ω-Hf by r²SCAN -> energy of formation 0.03 eV per atom